Simulation summary

We ran r2SCAN meta-GGA on O₉Pb₃SnTi₂ [P4/mmm] and found that its effective mass of electrons is 0.75 m0.
When Al₅CuMoTa [P4/mmm] is calculated with SevenNet-0 (machine-learned potential), the ΔHf is -0.23 eV per atom.
When tantalum(III) nitride [P6₃/mmc] is calculated with DFT-LDA (remark: doubtful), the average vF is 4.885 10⁵ m/s.
When an atomically thin sheet of GeSb₂SeTe₃ (+1% uniaxial strain along a shortest lattice vector) is calculated with DFT (PBE) (remark: doubtful), the CBM depth below vacuum is 5.23 eV.
When ScGa3Al4N8 [Pm] is calculated with DFT (PBEsol), the calculated density is 4.374 g cm⁻³, the mean nearest-neighbour (NN) spacing is 1.913 Å, the a is 5.524 Å, the lattice constant b is 3.185 Å, the c-axis lattice parameter is 10.23 Å and the conventional-cell β is 90.26 deg.
We ran DFT-LDA on SrNbPS6 [P312] (on the lattice of SrNbSbS6) (remark: doubtful) and found that its D(E) averaged from about 0.2 eV below to about 0.2 eV above EF is 0.209 states/eV per atom.
We ran DFT (PBEsol) on InN₃Sc₂ [Cmcm] and found that its calculated density is 4.998 g cm⁻³, its mean nearest-neighbour (NN) spacing is 2.134 Å, its a is 11.21 Å, its lattice constant b is 6.451 Å, its c-axis lattice parameter is 4.536 Å and its average nearest-neighbor distance at the 4-coordinate Sc site is 2.161 Å.
We ran DFT (PBEsol) on Al4P2AsSb [Pmm2] (+3% uniaxial strain along [001], other dimensions held) and found that its calculated direct band gap is 0.629 eV.
We ran RPBE on AgBi₂ [Cmcm] (remark: doubtful) and found that its density of states at the Fermi energy is 0.433 states/eV per atom.
When Ti [Fm-3m] is calculated with PET-OMat-S (machine-learned potential), the longitudinal wave velocity of the polycrystalline aggregate is 5.307 km/s, the shear sound speed (polycrystalline) is 2.707 km/s and the θD from elastic constants is 349.6 K. In experiments on Ti (P63/mmc), the longitudinal speed of sound is 6130 m/s, or 6.13 km/s (293 K) and the transverse speed of sound is 3.12 km/s. In experiments on Ti (hcp, P63/mmc), the Debye temperature is 420 K (determined near 4 K).
When CSi₅Sn₂ [Cmm2] (-2% uniaxial strain along [100]) is calculated with WC, the applied uniaxial stress (σ > 0 for tension) is -2.099 GPa.
We ran LDA (VWN) on CrB-type AlHf [Cmcm] and found that its D(E) averaged from about 0.2 eV below to about 0.2 eV above EF is 0.581 states/eV per atom and its average vF is 4.579 10⁵ m/s.
We ran DFT (PBEsol) on cubic potassium hexabromostannate(IV) (+1.6% biaxial strain in the (001) plane) and found that its effective mass of electrons is 0.29 m0.
When Na3Li3CdBr8 [C2/m] (+1.5% biaxial strain in the (100) plane, other dimensions held) is calculated with PW91, the calculated Eg is 3.59 eV.
We ran DFT-LDA on Al₃As₅In₂ [R3m] and found that its effective mass of electrons is 0.05 m0.
We ran PW91 on B2 CoAl [Pm-3m] and found that its atomic volume is 11.6 A^3/atom.